Within r2SCAN meta-GGA, FeNi$_{8}$Si$_{2}$ (Immm, No. 71) is found to have a Fe 3d projected DOS at the Fermi level (states/eV per Fe atom) of 0.29, a Ni 3d projected DOS at the Fermi level (states/eV per Ni atom) of 0.57 and a Si 3p projected DOS at the Fermi level (states/eV per Si atom) of 0.19.

Within r2SCAN meta-GGA, Ca$_{2}$AgSn$_{5}$ (I$\bar{4}$2m, No. 121) is found to have a Ca 3d projected DOS at the Fermi level (states/eV per Ca atom) of 0.37, an Ag 4d projected DOS at the Fermi level (states/eV per Ag atom) of 0.051, a Sn 5s projected DOS at the Fermi level (states/eV per Sn atom) of 0.067 and a Sn 5p projected DOS at the Fermi level (states/eV per Sn atom) of 0.43.

Within r2SCAN meta-GGA, Sc$_{2}$Pd$_{3}$Sn$_{2}$ (R3m, No. 160) is found to have a Sc 3d projected DOS at the Fermi level (states/eV per Sc atom) of 0.84, a Pd 4d projected DOS at the Fermi level (states/eV per Pd atom) of 0.39, a Sn 5s projected DOS at the Fermi level (states/eV per Sn atom) of 0.028 and a Sn 5p projected DOS at the Fermi level (states/eV per Sn atom) of 0.75.

Within r2SCAN meta-GGA, Ca$_{4}$Ag$_{2}$O (I4/mmm, No. 139) is found to have a Ca 3d projected DOS at the Fermi level (states/eV per Ca atom) of 0.27, an Ag 4d projected DOS at the Fermi level (states/eV per Ag atom) of 0.014 and an O 2p projected DOS at the Fermi level (states/eV per O atom) of 0.031.

Within r2SCAN meta-GGA, CaPdCuZn (R3m) is found to have a Ca 3d projected DOS at the Fermi level (states/eV per Ca atom) of 0.37, a Pd 4d projected DOS at the Fermi level (states/eV per Pd atom) of 0.16, a Cu 3d projected DOS at the Fermi level (states/eV per Cu atom) of 0.072 and a Zn 3d projected DOS at the Fermi level (states/eV per Zn atom) of 0.010.

Within r2SCAN meta-GGA, CoMnS$_{4}$ (P2$_{1}$/c, No. 14) is found to have a Co 3d projected DOS at the Fermi level (states/eV per Co atom) of 0.96, a Mn 3d projected DOS at the Fermi level (states/eV per Mn atom) of 0.095 and a S 3p projected DOS at the Fermi level (states/eV per S atom) of 0.081.

Mn$_{6}$O$_{5}$F$_{7}$ (Amm2, No. 38) was studied in r2SCAN+U, where its Mn 3d projected DOS at the Fermi level (states/eV per Mn atom) equals 0.21, its O 2p projected DOS at the Fermi level (states/eV per O atom) equals 0.093 and its F 2p projected DOS at the Fermi level (states/eV per F atom) equals 0.025.

Within r2SCAN meta-GGA, Mg$_{3}$Cu$_{4}$Ge$_{2}$ (P$\bar{6}$2m, No. 189) is found to have a Cu 3d projected DOS at the Fermi level (states/eV per Cu atom) of 0.12, a Ge 4s projected DOS at the Fermi level (states/eV per Ge atom) of 0.028 and a Ge 4p projected DOS at the Fermi level (states/eV per Ge atom) of 0.78.